freestanding (101)-oriented tetragonal Hf0.5Zr0.5O2 (P42/nmc) thin film with a thickness of 5 cation layers, (hkl) in the 3.6 × 3.6 × 5.2 Å cell setting, Hf/Zr ordered in alternate planes, 1×2 in-plane supercell, no adsorbates by r2SCAN+rVV10 (remark: not checked against measurements) → surface energy γ (mean of both faces) 1.49 J/m^2, excess energy over the monoclinic bulk crystal (space group P21/c) 513.2 meV per cation, parent-crystal ΔE vs. bulk monoclinic (P21/c) 94.9 meV per cation, magnitude of the vacuum potential step across the slab 0.04 eV
CoSi(201) slab (P213, no. 198), outer planes as cut: Co/Si/Si/Si at depths of 0.0/0.2/0.4/0.8 Å by optB88-vdW//rev-vdW-DF2 (remark: not checked against measurements) → surface energy γ (at mid-range chemical potentials) 2.32 J/m^2
unsupported 10-cation-layer slab model of the brookite TiO2 (001) surface, Miller indices referred to a 9.2 × 5.4 × 5.1 Å cell, clean surface by r2SCAN+rVV10 (remark: not checked against measurements) → surface energy γ (mean of both faces) 1.40 J/m^2, magnitude of the vacuum potential step across the slab 0.00 eV
a free-standing (111) film of 5 cation layers cut from polar orthorhombic (Pca21) HfO2, polar axis c, with 1 × (O replaced by N on the positive face and O replaced by F on the negative face) per 45 Å² cell by PBEsol on r2SCAN+rVV10 geometries (remark: not checked against measurements) → surface energy γ (mean of both faces, relative to the crystal and free HF and NH3 and H2O at 0 K) 1.43 J/m^2, energy relative to the bulk monoclinic (P21/c) phase and free HF and NH3 and H2O at 0 K 461.2 meV per cation, parent-crystal ΔE vs. bulk monoclinic (P21/c) 60.0 meV per cation, energy change from the bare film (per pair of charges put on the faces, taking up HF and NH3 and giving off H2O, negative if favorable) 0.050 eV, difference in vacuum energy level, positively poled face minus negatively poled face -0.37 eV
slab model of the monoclinic ZrO2 (001) surface (P21/c, free-standing, 6 cation layers), after adsorption of 1 HCl per 27 Å² on each of the two surfaces by one-shot HSE06 on r2SCAN+rVV10 orbitals and geometries (remark: not checked against measurements) → surface energy γ (mean of both faces, relative to the crystal and free HCl at 0 K) 0.40 J/m^2, energy with respect to the bulk monoclinic (P21/c) phase and isolated HCl at 0 K 111.0 meV per cation, energy of adsorption on the initially bare film, per HCl (negative when energetically favoured) -1.807 eV
freestanding 10-cation-layer (010) slab cleaved from bulk C2/m β-Ga2O3, indexed in a 12.2 × 3.0 × 5.8 Å basis, double-sided HF adsorption, 3 per side per 69 Å² cell by LDA on r2SCAN+rVV10 geometries (remark: not checked against measurements) → surface energy γ (mean of both faces, relative to the crystal and free HF at 0 K) 0.13 J/m^2, energy relative to the bulk β (C2/m) phase and free HF at 0 K 28.2 meV per cation, energy of adsorption on the initially bare film, per HF (negative when energetically favoured) -2.139 eV
TiSi2(111) slab (Fddd, no. 70), outer planes as cut: Ti/Si/Si/Si at depths of 0.0/0.3/1.3/1.5 Å, axes: 4.8 × 8.3 × 8.5 Å by RPBE//rev-vdW-DF2 (remark: not checked against measurements) → surface energy γ 1.98 J/m^2
PtSi(100) slab (Pnma, no. 62), outer planes as cut: Si/Pt2/Si/Si at depths of 0.0/1.0/2.0/2.8 Å, axes: 5.7 × 3.6 × 6.0 Å by RPBE//rev-vdW-DF2 (remark: not checked against measurements) → surface energy γ 1.22 J/m^2
Rh2Si(101) slab (Pnma, no. 62), outer planes as cut: Si/Rh/Rh/Rh at depths of 0.0/0.2/0.5/0.7 Å, number 1 by rising energy of 2 such terminations, which differ deeper down, axes: 5.5 × 3.9 × 7.4 Å by rev-vdW-DF2 (remark: not checked against measurements) → surface energy γ (at mid-range chemical potentials) 2.24 J/m^2, surface energy γ (Si-poor limit) 2.35 J/m^2, surface energy γ (Si-rich limit) 2.14 J/m^2
freestanding (100)-oriented film of θ-phase Al2O3 (C2/m, 6 cation layers thick), indices referred to a 11.8 × 2.9 × 5.6 Å cell, in-plane lattice parameters optimized, as-cut areas used, clean surfaces by HSE06 on r2SCAN+rVV10 geometries (remark: not checked against measurements) → surface energy γ (mean of both faces) 0.65 J/m^2, energy relative to the bulk α (corundum, R-3c) phase 155.2 meV per cation, energy of the crystal that it was cut from relative to the bulk α (corundum, R-3c) phase 44.9 meV per cation, magnitude of the vacuum potential step across the slab 0.00 eV
free-standing wurtzite (P6_3mc) GaN(0001) slab with 10 cation layers, adsorption of OH⁻ at the positive polar face and H⁺ at the opposite face, each at an areal density of 3 per 35 Å², 2×2 cell by one-shot HSE06 on r2SCAN+rVV10 orbitals and geometries (remark: not checked against measurements) → surface energy γ (mean of both faces, relative to the crystal and free H2O at 0 K) 0.24 J/m^2, E_rel (refs. bulk P63mc WZ and free H2O, 0 K) 25.9 meV per cation
free-standing (01-11) film of 2 cation layers cut from hexagonal (P-3m1) La2O3, Miller indices referred to a 3.9 × 3.9 × 6.1 Å cell, clean surface by PBEsol on r2SCAN+rVV10 geometries (remark: not checked against measurements) → surface energy γ (mean of both faces) 0.69 J/m^2, energy relative to the bulk hexagonal (P-3m1) phase 589.2 meV per cation, magnitude of the vacuum potential step across the slab 0.00 eV
free-standing wurtzite (P6_3mc) AlN(10-10) slab with 8 cation layers, no adsorbates by r2SCAN on r2SCAN+rVV10 geometries (remark: not checked against measurements) → surface energy γ (mean of both faces) 2.45 J/m^2, energy referenced to the bulk hexagonal wurtzite (P63mc) crystal 294.3 meV per cation, magnitude of the vacuum potential step across the slab 0.00 eV
NiAl(110) slab (Pm-3m, no. 221), assuming the surface does not reconstruct by RPBE on rescaled PBEsol geometries (remark: not checked against measurements) → surface energy γ 1.44 J/m^2
free-standing wurtzite (P6_3mc) ZnO(11-20) slab with 6 cation layers, no adsorbates by r2SCAN on r2SCAN+rVV10 geometries (remark: not checked against measurements) → surface energy γ (mean of both faces) 1.17 J/m^2, energy referenced to the bulk hexagonal wurtzite (P63mc) crystal 353.1 meV per cation, magnitude of the vacuum potential step across the slab 0.01 eV
NbAl3(101) slab (I4/mmm, no. 139), outer planes as cut: Al/Al/Al/Nb at depths of 0.0/0.9/1.8/2.6 Å, axes: 3.8 × 3.8 × 8.6 Å by r2SCAN+rVV10//rev-vdW-DF2 (remark: not checked against measurements) → surface energy γ (at mid-range chemical potentials) 2.21 J/m^2